Simulation summary

According to rVV10, C4H5ClN2O4 (space group P21/c) (at 4.5 GPa) has a calculated band gap of 3.09 eV.